According to GGA-PBEsol, interstitial F in a stack of orthorhombic Hf0.5Zr0.5O2 between TiN(111) electrodes (1.1 Å from the electrode's outer plane at interface 1, 6.3×10¹³ per cm²) (remark: one site in one model) has a number of electrons transferred from the defect to the electrode (Bader) of -0.47 and an atoms-in-molecules (AIM) net charge on the fluorine atom of -0.81 e. At the LAK level, O vacancy (V_O) in an MIM stack of monoclinic HfO₂(010) with TiN(001) electrodes, 3.7 more O atoms/nm² (2.0 Å from the terminating plane of the electrode at interface 2, local bonding 2 Hf + 1 Ti, density per area 9.4×10¹³ cm⁻²) (remark: one site in one model; the defect moves or rebonds away from this site; includes another atom's leaving its site) shows a number of electrons transferred from the defect to the electrode (Bader) of 1.13. According to r²SCAN, Mg on Zr's site in a stack of monoclinic ZrO₂(010) between TiN(001) electrodes with 5.5 more O per nm² (in m-ZrO₂, 3.2 Å from the outermost atomic plane of the electrode at interface 1, coordinated by 7 O, 9.2×10¹³ cm⁻²) (remark: one site in one model) has a number of electrons transferred from the defect to the electrode (Bader) of -0.87, a d(Mg–O), shortest bond of the Mg atom of 1.99 Å and an atoms-in-molecules (AIM) net charge on the magnesium atom of 1.77 e. At the r²SCAN level, W on Hf's site in a stack of orthorhombic Hf0.5Zr0.5O2 between W(001) electrodes (1.7 Å from the electrode's outer plane at interface 1, at a site bonded to 6 O, 7.5×10¹³ per cm²) (remark: one site in one model; the defect moves or rebonds away from this site; includes another atom's leaving its site) shows a number of electrons transferred from the defect to the electrode (Bader) of -1.45, a d(W–O), shortest bond of the W atom of 2.01 Å and an atoms-in-molecules (AIM) net charge on the tungsten atom of 0.15 e. According to LAK, an O vacancy in a stack of amorphous HfO₂ sandwiched between Ti₃AlC(001) electrodes (2.1 Å from the terminating plane of the electrode at interface 2, local bonding 2 Hf + 1 Ti, density per area 7.2×10¹³ cm⁻²) (remark: one site in one model) has a number of electrons transferred from the defect to the electrode (Bader) of -0.05. According to HSE, oxygen interstitial in an amorphous HfO₂ capacitor stack with Pt(111) electrodes (at interface 2, 1.9 Å away from the last atomic plane of the electrode, 9.9×10¹³ cm⁻²) (remark: one site in one model; run without spin) has a number of electrons transferred from the defect to the electrode (Bader) of -0.84 and an atoms-in-molecules (AIM) net charge on the oxygen atom of -1.16 e.